orthorhombic Pt5Ru (space group Cmmm)
functional: PBEsol+DMFT
largest local d moment surviving at long times in the paramagnet: 0.464 Bohr magnetons
largest equal-time local magnetic moment of any d shell: 1.661 Bohr magnetons
ratio of the quasiparticle effective mass to the band mass: 1.124

trigonal La2Au6Si (space group P-3m1)
functional: r²SCAN+rVV10+SOC
calculated band-gap energy: 0.00 eV

cubic NbSn (space group Pm-3m)
functional: PBEsol
formation energy from the elements: 0.04 eV per atom

cubic CaLaAuCu (space group F-43m)
functional: optB86b-vdW
density of electronic states g(E) within roughly 0.2 eV on either side of the Fermi level: 0.707 states/eV per atom
Fermi velocity averaged over the Fermi surface: 4.549 10⁵ m/s

YPtSn (space group F-43m)
functional: r2SCAN
remark: without LO-TO splitting
highest phonon wavenumber at q = 0 (without LO–TO splitting): 175 cm-1

TeAsI (space group P3m1)
functional: vdW-DF3-opt1
elastic tensor component C13: 14.20 GPa
elastic tensor component C33: 32.04 GPa
elastic tensor component C44: 14.06 GPa
ν_VRH: 0.242

HfZrTaTe6 (space group R3)
functional: HSE12s
calculated band-gap energy: 0.00 eV

tetragonal ordered W0.625Mo0.375 (space group P4/mmm)
functional: PBEsol
elastic tensor component C44: 137.3 GPa
ν_VRH: 0.291
polycrystalline P-wave velocity: 5.609 km/s
transverse elastic wave velocity in the polycrystal: 3.046 km/s
Debye temperature Θ_D from the average sound velocity: 405.3 K

CmSe2 (space group Fm-3m)
functional: PBEsol+U
atomic volume: 26.8 Å³ per atom

Cr (space group Im-3m), +1% biaxial strain in the (001) plane, other dimensions held
functional: OFR2
reflectance (589 nm): 64.33 %
refractive index n (λ = 589 nm): 4.791
imaginary part of the refractive index at 589 nm: 4.494
refractive index n (λ = 193 nm): 0.734
imaginary part of the refractive index at 193 nm: 1.903
expt.: unstrained Cr (Im-3m): refractive index 3.19 (at 633 nm)

monoclinic Pt2Cu3Au3 (space group P2/m), P2/m order with 53% unlike pairs
functional: r2SCAN
atomic volume: 15.0 Å³ per atom

rhombohedral Sc4PtAg2Ga (space group R-3m)
functional: PBEsol
density of electronic states g(E) within roughly 0.2 eV on either side of the Fermi level: 0.797 states/eV per atom
Voigt–Reuss–Hill shear modulus: 37.90 GPa
Hill Young's modulus E_H: 101.4 GPa
elastic tensor component C11: 163.1 GPa
elastic tensor component C12: 81.88 GPa
elastic tensor component C13: 64.84 GPa

orthorhombic La2YMn4Sn4 (space group Immm), at 4 GPa
functional: HISS
remark: not the ground state
net magnetization: 1.59 μB/atom

tetragonal Na2LiAsSe4 (space group I-4)
functional: HSE06
calculated direct band gap: 1.987 eV
hole effective mass m_h* harmonically averaged over directions: 0.972 m_0
median photon energy of the optical transitions: 6.352 eV

SO3 (space group P21/c), +6.75% shear strain between [001] and [010]
functional: optB88-vdW
calculated direct band gap: 6.084 eV

Ta3GaC2 (space group P63/mmc)
functional: PET-OMAD-S (machine-learned potential)
bulk elastic modulus: 213 GPa